free-standing (10-10) film of hexagonal La2O3, space group P-3m1, 4 cation layers thick, 3.9 × 3.9 × 6.1 Å cell setting, 2×1 lateral supercell, uptake of 2 HF per 48 Å² of each surface by r²SCAN+rVV10 (remark: not checked against measurements) => surface stress component parallel to the 7.86 Å lattice vector (positive = tensile) 1.89 N/m, surface stress σs perpendicular to the 7.86 Å cell vector (negative if compressive) -0.36 N/m, abs. shear surface stress (along the 7.86 Å cell axis) 0.00 N/m